Formula  Space group  Functional  Result
ScGaAl2N4  Cm, monoclinic  PET-OMAD-S (machine-learned potential)  V/N 11.6 Å³/atom
SrSnSeO6  P312, trigonal  PBE0-1/3  computed energy gap 6.12 eV